an O vacancy in amorphous InGaZnO4 of low density (5.53 g/cm³), mean over sites | HISS + transition-state theory with r²SCAN prefactors (remark: a learned potential made the glass; not checked against measurements) | log10 rate constant (s⁻¹) at 100 °C for the lowest-barrier vacancy migration step, q = +2 2.8 | log10 rate constant (s⁻¹) at 250 °C for the lowest-barrier vacancy migration step, q = +2 5.7 | log10 rate constant (s⁻¹) at 400 °C for the lowest-barrier vacancy migration step, q = +2 7.3